reaction Ir(EtCp)* → Ir* + (EtCp)* on Ir(211)
functional: harmonic transition-state theory on RPBE//rev-vdW-DF2
remark: an adsorbate's ring lies on the surface, and has nearly left its metal; the saddle has no imaginary mode on a rigid slab; the barrier may be too low, as DFT didn't follow the whole path; a much lower path may exist
log10 of the rate constant of the forward reaction in s⁻¹ at 200 °C: -1.0
log10 of the rate constant of the forward reaction in s⁻¹ at 300 °C: 1.5
log10 of the rate constant of the forward reaction in s⁻¹ at 400 °C: 3.3

reaction ScBr3* + Al* → ScBr2* + AlBr* on Al/Sc-terminated Al3Sc(111) precovered with 16.4 Al per nm², 1.16 nm² cell
functional: harmonic transition-state theory on RPBE//rev-vdW-DF2
remark: the surface itself rearranges; the layer rearranges into a lower form than its reference; an adsorbed state may be short-lived; may be too fast, as any rise to the separated fragments isn't counted
lg(k_f/s⁻¹) at 200 °C, site-normalised, unit coverages: 4.4
lg(k_f/s⁻¹) at 300 °C, site-normalised, unit coverages: 5.8
lg(k_f/s⁻¹) at 400 °C, site-normalised, unit coverages: 6.8

the reaction RhCp(CO)2* → Rh(cyclo[CCHCHCHCH])(CO)2* + H* on Rh(211) precovered with 7.3 CO per nm², 1.78 nm² cell
functional: harmonic transition-state theory on r2SCAN+rVV10//rev-vdW-DF2
remark: the same calculation in rev-vdW-DF2 missed its lab check on clean surfaces' barriers; the barrier may be too high, as the path starts above the reactants' lowest state; the slab's lower magnetic state isn't used; may be too fast, as any rise to the separated fragments isn't counted
log10 of the rate constant of the forward reaction in s⁻¹ at 200 °C: 2.7
log10 of the rate constant of the forward reaction in s⁻¹ at 300 °C: 4.6
log10 of the rate constant of the forward reaction in s⁻¹ at 400 °C: 5.9
base-10 logarithm of the reaction probability per incident gas molecule at 300 °C, if not blocked by the layer: 0.0

elementary step HCOOH* → CHOH* + O* on Ru(10-15) precovered with 1.8 cyclopentadienyl groups per nm², 1.69 nm² cell
functional: harmonic transition-state theory on RPBE//rev-vdW-DF2
log10 of the rate constant of the forward reaction in s⁻¹ at 200 °C: 3.1
log10 of the rate constant of the forward reaction in s⁻¹ at 300 °C: 4.8
log10 of the rate constant of the forward reaction in s⁻¹ at 400 °C: 6.0
log10 of the reverse rate constant in s⁻¹ at 300 °C, per site at unit coverages: -2.2

the reaction Co(tmeda)Cl2* → CoCl2* + tmeda* on Si-terminated CoSi2(111) precovered with 5.4 CH3 per nm², 1.49 nm² cell, tmeda: tetramethylethylenediamine
functional: harmonic transition-state theory on r2SCAN+rVV10//rev-vdW-DF2
remark: the same calculation in rev-vdW-DF2 missed its lab check on clean surfaces' barriers; the surface itself rearranges; DFT didn't follow the whole path; may be too fast, as any rise to the separated fragments isn't counted
log10 of the rate constant of the forward reaction in s⁻¹ at 200 °C: 3.9
log10 of the rate constant of the forward reaction in s⁻¹ at 300 °C: 5.4
log10 of the rate constant of the forward reaction in s⁻¹ at 400 °C: 6.4

reaction Al(C2H5)3* → Al(C2H5)2* + C2H5* on Al-terminated RuAl(100) precovered with 1.9 dmbd per nm², 1.61 nm² cell, dmbd: 2,3-dimethylbutadiene
functional: harmonic transition-state theory on rev-vdW-DF2
remark: this method missed its lab check on clean surfaces' barriers; the layer rearranges into a higher form than its reference, and a lower one may exist; may be too fast, as any rise to the separated fragments isn't counted
log10 of the rate constant of the forward reaction in s⁻¹ at 200 °C: -1.9
log10 of the rate constant of the forward reaction in s⁻¹ at 300 °C: 0.9
log10 of the rate constant of the forward reaction in s⁻¹ at 400 °C: 2.8
base-10 logarithm of the reaction probability per incident gas molecule at 300 °C, if not blocked by the layer: -12.1

reaction Mo(N(CH3)2)2* → Mo(N(CH3)2)* + N(CH3)2* on Mo/Si-terminated tetragonal MoSi2(110)
functional: harmonic transition-state theory on optB88-vdW//rev-vdW-DF2
remark: the same calculation in rev-vdW-DF2 missed its lab check on barriers
log10 of the rate constant of the forward reaction in s⁻¹ at 200 °C: -3.3
log10 of the rate constant of the forward reaction in s⁻¹ at 300 °C: -0.5
log10 of the rate constant of the forward reaction in s⁻¹ at 400 °C: 1.4
log10 of the reverse rate constant in s⁻¹ at 300 °C, per site at unit coverages: 5.4

HCl* dissociation to Cl* + H* on Si-terminated Mo3Si(110) at a preadsorbed C density of 8.9 nm⁻², 1.35 nm² cell
functional: harmonic transition-state theory on rev-vdW-DF2
remark: this method missed its lab check on clean surfaces' barriers; the surface itself rearranges; may include a further rebuilding of the surface
log10 of the rate constant of the forward reaction in s⁻¹ at 200 °C: 11.1
log10 of the rate constant of the forward reaction in s⁻¹ at 300 °C: 11.3
log10 of the rate constant of the forward reaction in s⁻¹ at 400 °C: 11.5
log10 of the reverse rate constant in s⁻¹ at 300 °C, per site at unit coverages: -2.4

the reaction Al(N(CH3)2)Cl* → Al(N(CH3)2)* + Cl* on Al-terminated D023-ZrAl3(110)
functional: harmonic transition-state theory on r2SCAN+rVV10//rev-vdW-DF2
remark: the same calculation in rev-vdW-DF2 missed its lab check on barriers
log10 of the rate constant of the forward reaction in s⁻¹ at 200 °C: 5.3
log10 of the rate constant of the forward reaction in s⁻¹ at 300 °C: 6.6
log10 of the rate constant of the forward reaction in s⁻¹ at 400 °C: 7.5
log10 of the reverse rate constant in s⁻¹ at 300 °C, per site at unit coverages: 10.5

the reaction TiCpCl3* + Si* → TiCpCl2* + SiCl* on Si-terminated C54-TiSi2(111) precovered with 8.8 Si per nm², 1.82 nm² cell
functional: harmonic transition-state theory on r2SCAN+rVV10//rev-vdW-DF2
remark: the same calculation in rev-vdW-DF2 missed its lab check on clean surfaces' barriers; the saddle has no imaginary mode on a rigid slab; the surface itself rearranges; the search may have missed a lower arrangement of the layer; may be too fast, as any rise to the separated fragments isn't counted
lg(k_f/s⁻¹) at 200 °C, site-normalised, unit coverages: -2.1
lg(k_f/s⁻¹) at 300 °C, site-normalised, unit coverages: 0.2
lg(k_f/s⁻¹) at 400 °C, site-normalised, unit coverages: 1.9

dissociation of adsorbed CH3CH2CH2 into adsorbed CH3CH2CH and adsorbed H on the Si-terminated (021) surface of ZrSi2 (c < a < b setting)
functional: harmonic transition-state theory on optB88-vdW//rev-vdW-DF2
remark: the same calculation in rev-vdW-DF2 missed its lab check on barriers
log10 of the rate constant of the forward reaction in s⁻¹ at 200 °C: 3.3
log10 of the rate constant of the forward reaction in s⁻¹ at 300 °C: 5.0
log10 of the rate constant of the forward reaction in s⁻¹ at 400 °C: 6.3
log10 of the reverse rate constant in s⁻¹ at 300 °C, per site at unit coverages: 6.6

loss of one I atom from adsorbed MoO2I2 to the Mo(111) surface, leaving MoO2I* and I*
functional: harmonic transition-state theory on rev-vdW-DF2
remark: this method missed its lab check on barriers; a bond is so stretched that an adsorbate may be little more than its pieces; it probably has a faster way to split
log10 of the rate constant of the forward reaction in s⁻¹ at 200 °C: 7.0
log10 of the rate constant of the forward reaction in s⁻¹ at 300 °C: 7.9
log10 of the rate constant of the forward reaction in s⁻¹ at 400 °C: 8.6

elementary step SiClI* → SiCl* + I* at the Si/Ti-terminated (0001) surface of Ti5Si3
functional: harmonic transition-state theory on r2SCAN+rVV10//rev-vdW-DF2
remark: the same calculation in rev-vdW-DF2 missed its lab check on barriers; run without spin, with rev-vdW-DF2's change with spin added; the program warned about an electronic state; further bonds break past the saddle
log10 of the rate constant of the forward reaction in s⁻¹ at 200 °C: 0.9
log10 of the rate constant of the forward reaction in s⁻¹ at 300 °C: 3.0
log10 of the rate constant of the forward reaction in s⁻¹ at 400 °C: 4.5
log10 of the reverse rate constant in s⁻¹ at 300 °C, per site at unit coverages: -5.2

reaction cyclo[C(CHC)CCHCHCH]* → cyclo[CCCHCHCH]* + CHC* on Al-terminated Ni2Al3(10-11)
functional: harmonic transition-state theory on rev-vdW-DF2
remark: this method missed its lab check on barriers
log10 of the rate constant of the forward reaction in s⁻¹ at 200 °C: -3.8
log10 of the rate constant of the forward reaction in s⁻¹ at 300 °C: -0.9
log10 of the rate constant of the forward reaction in s⁻¹ at 400 °C: 1.2
log10 of the reverse rate constant in s⁻¹ at 300 °C, per site at unit coverages: -0.3

surface reaction SiH3N(CH3)2(ads) → SiH2N(CH3)2(ads) + H(ads) on Co/Si-terminated CoSi(100) initially covered with 8.5 Cl adatoms per nm², 1.17 nm² cell
functional: harmonic transition-state theory on rev-vdW-DF2
remark: this method missed its lab check on clean surfaces' barriers; the surface itself rearranges; the layer rearranges into a higher form than its reference, and a lower one may exist; may be too fast, as any rise to the separated fragments isn't counted
log10 of the rate constant of the forward reaction in s⁻¹ at 200 °C: 4.1
log10 of the rate constant of the forward reaction in s⁻¹ at 300 °C: 5.3
log10 of the rate constant of the forward reaction in s⁻¹ at 400 °C: 6.2

cyclo[C(CH2CH3)(SiI)CHCHCHCH]* → cyclo[C(CH2CH3)(Si)CHCHCHCH]* + I* on the Ni/Si-terminated NiSi(010) surface (axes b < a < c)
functional: harmonic transition-state theory on rev-vdW-DF2
remark: this method missed its lab check on barriers; the saddle has no imaginary mode on a rigid slab
log10 of the rate constant of the forward reaction in s⁻¹ at 200 °C: 12.2
log10 of the rate constant of the forward reaction in s⁻¹ at 300 °C: 12.2
log10 of the rate constant of the forward reaction in s⁻¹ at 400 °C: 12.2
log10 of the reverse rate constant in s⁻¹ at 300 °C, per site at unit coverages: 11.1

surface reaction HfCl4* + SiI3* → HfCl3* + SiClI3* on an Si-terminated (210) slab of HfSi (axes b < c < a)
functional: harmonic transition-state theory on rev-vdW-DF2
remark: this method missed its lab check on barriers; an adsorbate has partly split; close to its periodic image, so may depend on the cell's size; the barrier may be too low, as DFT didn't follow the whole path; a much lower path may exist
lg(k_f/s⁻¹) at 200 °C, site-normalised, unit coverages: -5.9
lg(k_f/s⁻¹) at 300 °C, site-normalised, unit coverages: -2.7
lg(k_f/s⁻¹) at 400 °C, site-normalised, unit coverages: -0.5

decomposition of RuCl4* to RuCl3* + Cl* on Ru/Si-terminated RuSi(110) in the CsCl structure type, preloaded with 12.3 H/nm², 0.97 nm² cell
functional: harmonic transition-state theory on r2SCAN+rVV10//rev-vdW-DF2
remark: the same calculation in rev-vdW-DF2 missed its lab check on clean surfaces' barriers; the surface itself rearranges; the layer rearranges into a higher form than its reference, and a lower one may exist; the saddle has no imaginary mode on a rigid slab; may be too fast, as any rise to the separated fragments isn't counted; may be bound too weakly, as this method favours another spin
log10 of the rate constant of the forward reaction in s⁻¹ at 200 °C: 10.9
log10 of the rate constant of the forward reaction in s⁻¹ at 300 °C: 11.3
log10 of the rate constant of the forward reaction in s⁻¹ at 400 °C: 11.5

elementary step *AlF + *H → *Al + *HF on the Al-terminated (100) surface of NiAl
functional: harmonic transition-state theory on rev-vdW-DF2
remark: this method missed its lab check on barriers; freeing the products takes more than this barrier; a much lower path may exist; probably too high; only an estimate, as no saddle converged; a reactant or product has no intact minimum
lg(k_f/s⁻¹) at 200 °C, site-normalised, unit coverages: -8.5
lg(k_f/s⁻¹) at 300 °C, site-normalised, unit coverages: -4.7
lg(k_f/s⁻¹) at 400 °C, site-normalised, unit coverages: -2.0

the reaction CN* → C* + N* on Pt(111)
functional: harmonic transition-state theory on RPBE//rev-vdW-DF2
remark: the saddle has no imaginary mode on a rigid slab; a much lower path may exist
log10 of the rate constant of the forward reaction in s⁻¹ at 200 °C: -7.3
log10 of the rate constant of the forward reaction in s⁻¹ at 300 °C: -3.9
log10 of the rate constant of the forward reaction in s⁻¹ at 400 °C: -1.5
log10 of the reverse rate constant in s⁻¹ at 300 °C, per site at unit coverages: -2.2